DFT results

Q: What does DFT-r2SCAN give for Zr$_6$IrCu$_5$ (010) (No. 65) (13.6 Å film)?
A: The density of states N(E) averaged over approximately E$_F$ ± 0.2 eV is 0.946 states/eV per atom.

Q: What does DFT-PBEsol give for LaTi$_2$Rh$_2$ (No. 139)?
A: The density of states N(E) averaged over approximately E$_F$ ± 0.2 eV is 0.908 states/eV per atom.

Task: estimate the DFT-HSE06 result for MgLa$_2$Al (110) (No. 123) (5.3 Å film).
Answer: density of states N(E) averaged over approximately E$_F$ ± 0.2 eV 0.722 states/eV per atom

Task: estimate the DFT-PBEsol result for YRhIn (10$\bar{1}$0) (No. 189) (19.2 Å film).
Answer: density of states N(E) averaged over approximately E$_F$ ± 0.2 eV 0.636 states/eV per atom

Task: estimate the r2SCAN-L result for CrFe$_2$Al (No. 123).
Answer: density of states N(E) averaged over approximately E$_F$ ± 0.2 eV 0.772 states/eV per atom, mean magnitude of the group velocity on the Fermi surface 1.982 10⁵ m/s, degree of spin polarisation around E$_F$ 66.19 % and maximum atom-resolved spin moment 1.028 μ_B

Task: estimate the DFT-HSE06 result for La$_3$Cu (110) (No. 123) (10.3 Å film).
Answer: density of states N(E) averaged over approximately E$_F$ ± 0.2 eV 0.987 states/eV per atom

Q: What does r2SCAN+rVV10 give for Ca$_4$YSe$_5$ (No. 87)?
A: The density of states N(E) averaged over approximately E$_F$ ± 0.2 eV is 0.235 states/eV per atom.

Q: What does DFT-PBEsol give for Mn$_6$Co$_5$Pt (001) (No. 71) (6.1 Å film)?
A: The density of states N(E) averaged over approximately E$_F$ ± 0.2 eV is 1.226 states/eV per atom, the degree of spin polarisation around E$_F$ is 19.51 % and the maximum atom-resolved spin moment is 3.432 μ_B.

Task: estimate the DFT-PBEsol result for MgTaRu$_2$ (110) (No. 225) (4.4 Å film).
Answer: density of states N(E) averaged over approximately E$_F$ ± 0.2 eV 1.378 states/eV per atom

Task: estimate the DFT-PBEsol result for LaCu$_2$GaGe (100) (No. 129) (6.3 Å film) (remark: doubtful).
Answer: density of states N(E) averaged over approximately E$_F$ ± 0.2 eV 0.655 states/eV per atom

Q: What does DFT-HSE06 give for SrNiGe$_2$ (100) (No. 65) (8.3 Å film)?
A: The density of states N(E) averaged over approximately E$_F$ ± 0.2 eV is 0.426 states/eV per atom.

Q: What does optPBE-vdW give for the (100) surface of Cs2AgF4 (I4/mmm) (11.1 Å film)?
A: The density of states N(E) averaged over approximately E$_F$ ± 0.2 eV is 0.421 states/eV per atom.

Q: What does HISS give for the (010) surface of CaNi2P4 (Fddd) (9.2 Å film)?
A: The density of states N(E) averaged over approximately E$_F$ ± 0.2 eV is 0.224 states/eV per atom.

Task: estimate the DFT-r2SCAN result for the (100) surface of YScSb (P4/nmm) (10.7 Å film).
Answer: density of states N(E) averaged over approximately E$_F$ ± 0.2 eV 1.084 states/eV per atom

Task: estimate the vdW-DF2 result for Ba$_8$AuIn$_2$ (001) (No. 12) (7.6 Å film).
Answer: density of states N(E) averaged over approximately E$_F$ ± 0.2 eV 1.061 states/eV per atom

Task: estimate the rVV10 result for NiSe (No. 164).
Answer: density of states N(E) averaged over approximately E$_F$ ± 0.2 eV 0.912 states/eV per atom and mean magnitude of the group velocity on the Fermi surface 3.449 10⁵ m/s

Task: estimate the DFT (LDA) result for MoNiCu (11$\bar{2}$0) (No. 187) (4.1 Å film).
Answer: density of states N(E) averaged over approximately E$_F$ ± 0.2 eV 1.355 states/eV per atom

Task: estimate the DFT (LDA) result for the (110) surface of Y4RuCu3 (P4/mmm) (7.2 Å film).
Answer: density of states N(E) averaged over approximately E$_F$ ± 0.2 eV 0.835 states/eV per atom

Task: estimate the rev-vdW-DF2 result for a (100) film of TaRuRhGe (about 8 Å thick, with Pt for the outermost Rh).
Answer: density of states N(E) averaged over approximately E$_F$ ± 0.2 eV 0.591 states/eV per atom

Task: estimate the DFT-PBEsol result for a (11-20) film of Zr$_3$O (about 11 Å thick, with Hf for the outermost Zr).
Answer: density of states N(E) averaged over approximately E$_F$ ± 0.2 eV 0.806 states/eV per atom

Q: What does DFT-r2SCAN give for CsCl-type CaHg (110) (No. 221) (13.1 Å film)?
A: The density of states N(E) averaged over approximately E$_F$ ± 0.2 eV is 0.549 states/eV per atom.

Task: estimate the DFT-HSE06 result for Sc$_5$Bi (010) (No. 65) (20.9 Å film).
Answer: density of states N(E) averaged over approximately E$_F$ ± 0.2 eV 1.323 states/eV per atom

Task: estimate the r2SCAN+SOC result for Pt$_2$Pd$_3$Zn$_2$ (No. 12).
Answer: density of states N(E) averaged over approximately E$_F$ ± 0.2 eV 0.585 states/eV per atom

Q: What does DFT-PBEsol give for the (10-10) surface of NbCrSi (P-62m) (5.7 Å film)?
A: The density of states N(E) averaged over approximately E$_F$ ± 0.2 eV is 0.856 states/eV per atom, the degree of spin polarisation around E$_F$ is 1.90 % and the maximum atom-resolved spin moment is 1.738 μ_B.

Task: estimate the DFT-PBEsol result for a (010) film of Co2Pt2NiAl (about 7 Å thick (on the ordered crystal's own axes), with Fe for the outermost Al).
Answer: density of states N(E) averaged over approximately E$_F$ ± 0.2 eV 1.175 states/eV per atom, degree of spin polarisation around E$_F$ -63.65 % and maximum atom-resolved spin moment 2.999 μ_B

Q: What does DFT-HSE06 give for Ca2RhN2 (I4/mmm)?
A: The density of states N(E) averaged over approximately E$_F$ ± 0.2 eV is 0.516 states/eV per atom.

Q: What does DFT (LDA) give for Heusler YCu$_2$In (110) (4.6 Å film) (remark: doubtful)?
A: The density of states N(E) averaged over approximately E$_F$ ± 0.2 eV is 0.651 states/eV per atom.

Q: What does DFT-HSE06 give for ordered YTe$_{0.5}$Se$_{0.5}$ (No. 194)?
A: The density of states N(E) averaged over approximately E$_F$ ± 0.2 eV is 0.233 states/eV per atom.

Task: estimate the TASK result for the (001) surface of Rb2TcBr2I4 (C2/m) (12.6 Å film).
Answer: density of states N(E) averaged over approximately E$_F$ ± 0.2 eV 1.433 states/eV per atom

Q: What does DFT-HSE06 give for TiNb$_3$CN$_3$ (No. 160)?
A: The density of states N(E) averaged over approximately E$_F$ ± 0.2 eV is 0.271 states/eV per atom.

Task: estimate the DFT-PBEsol result for Co$_2$ZnAl$_3$ (110) (No. 123) (4.0 Å film) (remark: doubtful).
Answer: density of states N(E) averaged over approximately E$_F$ ± 0.2 eV 0.774 states/eV per atom and degree of spin polarisation around E$_F$ -33.97 %

Task: estimate the DFT-HSE06 result for Ir$_2$CoNi (100) (No. 119) (7.2 Å film).
Answer: density of states N(E) averaged over approximately E$_F$ ± 0.2 eV 0.434 states/eV per atom, degree of spin polarisation around E$_F$ -5.91 % and maximum atom-resolved spin moment 2.229 μ_B